DFT results

1. Al2Co5Fe2Li5O14 (P2/m): r2SCAN+U shear modulus G 91 GPa, modulus of elasticity 230 GPa